A gain peak (mostly the C-H stretch of CH bonded to two C and Ru; the higher in wavenumber of 2 such) in the infrared difference spectrum (after less before, reacting groups only, field normal to the surface, 20 cm-1 line width) of the step O-H* + Ru(EtCp)(dmpd) → O-Ru(EtCp)* + Hdmpd (dmpd = 2,4-dimethylpentadienyl) on α-cristobalite SiO2(101) slab bearing 4.9 single silanols (≡Si-OH) per square nanometer of surface (1.6 nm² per periodic cell) was studied in r2SCAN+rVV10 (remark: such values missed their lab check in r2SCAN+rVV10; the product may have lower forms), where its harmonic frequency ω equals 3211 cm⁻¹.
A nearest-neighbor C_i–As_Si pair in Si (charge -1, Cs symmetry, local vibrational mode: the 2nd highest of 2, mainly a stretch of As-C) was studied in r²SCAN, where its harmonic frequency ω equals 749 cm⁻¹, its harmonic frequency calculated in the 64-atom host supercell with one k-point equals 744 cm⁻¹ and its ω_harm (¹²C → ¹³C at the defect's C) equals 724 cm⁻¹.